amorphous Ga-Zn oxide (Ga:Zn = 5:1), O atom (bonded to 3 Ga; 3.59 Å from the defect) at an O vacancy (charge 0; the missing O was bonded to 2 Ga and 1 Zn; nearest metals Ga at 1.6 Å, Ga at 1.8 Å, Zn at 2.5 Å, Ga at 3.0 Å and Ga at 3.3 Å) by r2SCAN (remark: such values missed their lab check; a learned potential made the glass) → nuclear quadrupole coupling constant C_Q of ¹⁷O 6.15 MHz, asymmetry parameter η of the electric field gradient tensor 0.37
yttrium-doped GaN, hexagonal BN-like polymorph with planarity enforced, 16.7% cation-site doping, in-plane lattice fixed to that of wurtzite (0001) at +1% biaxial strain, one Ga40Y8N48 special quasirandom structure by r2SCAN (remark: not checked against measurements) → relative energy with respect to the wurtzite film 400.1 meV per formula unit
neutral Be atom interacting with a neutral Tl atom in vacuum, lowest electronic state found, classical scattering, repulsive part of the potential, Be projectile on a stationary Tl target, lab-frame energy by scalar-relativistic r2SCAN (remark: not checked against measurements) → nuclear stopping power per unit atomic number density at 104 eV 22.6 eV Å², nuclear stopping power per unit atomic number density at 313 eV 38.0 eV Å², nuclear stopping power per unit atomic number density at 1044 eV 57.8 eV Å², nuclear stopping power per unit atomic number density at 3132 eV 75.9 eV Å²
gas-phase reaction SiCl3(CH2CH2CH3) + Si(OH)(CH3)(OSiH3)2 → Si(CH3)(OSiH3)2(OSiCl2(CH2CH2CH3)) + HCl, second reactant: a molecular model of a silanol beside a methyl; surface modeled: a low-k organosilicate by PW6B95-D3(BJ)//ωB97X-D3(BJ) (remark: not checked against measurements) → heat of reaction ΔH at 298 K -51.1 kJ mol⁻¹
clean Mo(110) vs. a-Si3N4, σ(NH2) = 4.3 nm⁻², σ(NH) = 4.3 nm⁻², initial uptake of MoO2Cl2 after the inhibitor acetylacetone (enol) (100 Pa; a layer with a one-molecule gap in each cell wherever it stays), precursor gas at 10 Pa by transition-state theory on r2SCAN+rVV10 (no better than guessing on published processes) (remark: this method missed its lab check on sticking probabilities; first steps on ideal surfaces, not a film's selectivity; one patch of a glass that a learned potential made; the slab has a lower form; this approach missed its lab check on selectivity; uptake on Mo(110) may be too high) → log10 of the Mo(110)/Si3N4 uptake rate ratio at 550 °C 6.1
gas-phase reaction RhCp(cod) + H2 → RhH(cod) + CpH, cod: 1,5-cyclooctadiene by r2SCAN-D4//PBE0-D3(BJ) (remark: not checked against measurements; the saddle lies below the separated products; oxidative addition wasn't searched) → Δ‡H (one step, 298 K, from separated reactants) 132.2 kJ mol⁻¹
GaSb [F-43m], antiphase boundary with (110) as its boundary plane, 2% biaxial compressive strain in the plane, periodic repeat of 30 Å by r2SCAN (remark: not checked against measurements) → calculated decrease in band gap 0.081 eV, VBM shift relative to the perfect crystal 0.014 eV, conduction band offset relative to the perfect crystal (positive upward) -0.067 eV
La3Pt4 [R-3], r2SCAN-relaxed structure by r2SCAN + Boltzmann transport with a constant mean free path (remark: not checked against measurements) → [ρ(B) − ρ(0)]/ρ(0) (orbital, B ⊥ J, mean of three axes, Bλ = 100 T nm) 3.3 %, [ρ(B) − ρ(0)]/ρ(0) (orbital, B ⊥ J, mean of three axes, Bλ = 1000 T nm) 83 %, orbital Δρ/ρ (B ∥ I, three-axis average, Bℓ = 100 T nm) 1.8 %, orbital Δρ/ρ (B ∥ I, three-axis average, Bℓ = 1000 T nm) 35 %